Computed values

crystal & space group & system & theory & remark & result \\
\hline
monoclinic hafnium(IV) oxide & P2$_1$/c & tungsten-for-hafnium substitution adjacent to a missing oxygen atom, on the O site with 4 Hf neighbours at a mean 2.20 Å, net spin 2 μB at charge +2 and 1 μB at charge +1, in a metastable form at charge +2 & DFT-HSE06 & such barriers missed their lab check, and real ones can be far lower & classical activation energy for electron capture at charge +2, from the CC diagram 0.61 eV; Marcus activation energy for electron capture by the defect in charge state +2 0.56 eV \\
α-quartz SiO2 & P3221 & F on O's site next to interstitial H, net spin 1 μB at charge -1 and 0 μB at charge -2 & DFT-r2SCAN & it has rearranged away from the named sites; one charge is never the lowest (negative U); the pair isn't bound at some charges; one vibration describes it poorly; such barriers missed their lab check, and real ones can be far lower & classical activation energy for electron capture at charge -1, from the CC diagram 0.11 eV; Marcus activation energy for electron capture by the defect in charge state -1 0.08 eV; hole capture barrier from Marcus theory (initial charge state -2) 1.71 eV \\
α-aluminum(III) oxide & R$\bar{3}$c & carbon-for-oxygen substitution adjacent to a missing oxygen atom, net spin 0 μB at charge +2 and 1 μB at charge +1, in a metastable form at charge +2 & DFT-r2SCAN & a lower electronic state was found; the carrier changes its orbital on the way; one vibration describes it poorly; such barriers missed their lab check, and real ones can be far lower & classical barrier for hole capture at charge state +1 (configuration-coordinate diagram) 0.10 eV \\
gallium mononitride & - & iron-for-gallium substitution adjacent to a missing nitrogen atom, net spin 5 μB at charge +3 and 4 μB at charge +2, in a metastable form at charge +2 & DFT-HSE06 & such barriers missed their lab check, and real ones can be far lower & classical barrier for hole capture at charge state +2 (configuration-coordinate diagram) 0.12 eV; hole capture barrier from Marcus theory (initial charge state +2) 0.12 eV \\
4H-SiC & P63mc & Si on C's site next to interstitial H, on the hexagonal site of C, net spin 0 μB at charge +1 and 1 μB at charge 0, in a metastable form at charge +1 & DFT-HSE06 & one charge is never the lowest (negative U); one vibration describes it poorly; from an extrapolated curve; such barriers missed their lab check, and real ones can be far lower & classical activation energy for electron capture at charge +1, from the CC diagram 0.05 eV; Marcus activation energy for electron capture by the defect in charge state +1 0.00 eV; hole capture barrier from Marcus theory (initial charge state 0) 0.14 eV \\
hafnium zirconate & Pc & sulfur-for-oxygen substitution, on the O site with 2 Hf + 1 Zr neighbours at a mean 2.11 Å, net spin 1 μB at charge +3 and 0 μB at charge +2, in a metastable form at charge +3 & DFT-r2SCAN & one charge is never the lowest (negative U); one charge would lose its carrier to a band; from an extrapolated curve; such barriers missed their lab check, and real ones can be far lower & classical activation energy for electron capture at charge +3, from the CC diagram 2.10 eV \\
beta-gallium sesquioxide & C2/m & carbon-for-oxygen substitution adjacent to a missing oxygen atom, on the O site with 3 Ga neighbours at a mean 1.91 Å and the O site with 4 Ga neighbours at a mean 2.01 Å, net spin 0 μB at charge +2 and 1 μB at charge +1, in a metastable form at charge +2 & HISS & one charge is never the lowest (negative U); such barriers missed their lab check, and real ones can be far lower & classical activation energy for electron capture at charge +2, from the CC diagram 0.96 eV; Marcus activation energy for electron capture by the defect in charge state +2 0.93 eV \\
elemental silicon & - & substitutional bismuth dopant adjacent to a native silicon interstitial, net spin 1 μB at charge 0 and 0 μB at charge -1 & DFT-HSE06 & it has rearranged away from the named sites; such barriers missed their lab check, and real ones can be far lower & classical activation energy for electron capture at charge 0, from the CC diagram 0.35 eV; Marcus activation energy for electron capture by the defect in charge state 0 0.23 eV \\
InGaZnO4 & P2/m & W on In's site next to interstitial O, with its cations ordered, on the In site with 6 O neighbours at a mean 2.19 Å, net spin 1 μB at charge +2 and 0 μB at charge +1, in a metastable form at charge +2 & DFT-HSE06 & one charge is never the lowest (negative U); such barriers missed their lab check, and real ones can be far lower & classical activation energy for electron capture at charge +2, from the CC diagram 0.10 eV; classical barrier for hole capture at charge state +1 (configuration-coordinate diagram) 0.15 eV \\
aluminium nitride & - & sulfur-for-nitrogen substitution adjacent to a missing aluminum atom, net spin 2 μB at charge 0 and 1 μB at charge -1, in a metastable form at charge -1 & DD-r2SCAN & from an extrapolated curve; such barriers missed their lab check, and real ones can be far lower & classical barrier for hole capture at charge state -1 (configuration-coordinate diagram) 1.06 eV \\
rutile tin(IV) oxide & P4$_2$/mnm & calcium-for-tin substitution, net spin 2 μB at charge +2 and 3 μB at charge +1, in a metastable form at charge +2 & DD-r2SCAN & may be a broken-symmetry spin state; the spin is unsure; from an extrapolated curve; such barriers missed their lab check, and real ones can be far lower & classical barrier for hole capture at charge state +1 (configuration-coordinate diagram) 0.08 eV; hole capture barrier from Marcus theory (initial charge state +1) 0.09 eV \\
hexagonal lanthanum sesquioxide & P$\bar{3}$m1 & carbon-for-lanthanum substitution, net spin 2 μB at charge +3 and 1 μB at charge +2 & DFT-HSE06 & the same atoms are lower as another defect; the host also self-traps holes; such barriers missed their lab check, and real ones can be far lower & classical barrier for hole capture at charge state +2 (configuration-coordinate diagram) 0.09 eV \\
zinc monoxide & - & tin-for-zinc substitution adjacent to an interstitial hydrogen atom, net spin 0 μB at charge +3 and 1 μB at charge +2, in a metastable form at charge +3 & DFT-HSE06 & one charge is never the lowest (negative U); the pair isn't bound at some charges; one vibration describes it poorly; from an extrapolated curve; such barriers missed their lab check, and real ones can be far lower & classical activation energy for electron capture at charge +3, from the CC diagram 0.01 eV \\
monoclinic ZrO2 & P21/c & N on O's site, on the O site with 3 Zr neighbours at a mean 2.09 Å, net spin 1 μB at charge 0 and 0 μB at charge -1, in a metastable form at charge -1 & DD-r2SCAN & one charge is never the lowest (negative U); the host also self-traps holes; from an extrapolated curve; such barriers missed their lab check, and real ones can be far lower & classical barrier for hole capture at charge state -1 (configuration-coordinate diagram) 0.41 eV \\
β-trisilicon tetranitride & - & carbon-for-silicon substitution adjacent to a hafnium-for-silicon substitution, net spin 0 μB at charge 0 and 1 μB at charge -1 & DFT-HSE06 & such barriers missed their lab check, and real ones can be far lower & classical activation energy for electron capture at charge 0, from the CC diagram 1.27 eV; Marcus activation energy for electron capture by the defect in charge state 0 0.50 eV; classical barrier for hole capture at charge state -1 (configuration-coordinate diagram) 1.18 eV; hole capture barrier from Marcus theory (initial charge state -1) 1.82 eV \\
α-quartz germanium(IV) oxide & - & aluminum-for-germanium substitution, net spin 2 μB at charge +1 and 1 μB at charge 0, in a metastable form at charge 0 & DFT-HSE06 & the carrier changes its orbital on the way; such barriers missed their lab check, and real ones can be far lower & classical barrier for hole capture at charge state 0 (configuration-coordinate diagram) 0.03 eV; hole capture barrier from Marcus theory (initial charge state 0) 0.05 eV \\